1. an interstitial O2 molecule in amorphous Ga-Zn oxide (Ga:Zn = 1:2): HISS (remark: a learned potential made the glass; not checked against measurements, and a related check on crystals missed) site-to-site standard deviation of the 0/-2 thermodynamic transition level (sites beside voids) 0.13 eV, site-to-site standard deviation of the 0/-1 thermodynamic transition level (sites beside voids) 0.23 eV, site-to-site standard deviation of the -1/-2 thermodynamic transition level (sites beside voids) 0.15 eV